DFT results

We ran DFT-PBEsol on Cr2Nb11O8 (I4/mmm) and found that its net magnetic moment is 0.00 μB/atom.
We ran r²SCAN+U on triclinic NiGe$_{2}$O$_{5}$ (P1, triclinic) and found that its net magnetic moment is 0.00 μB/atom.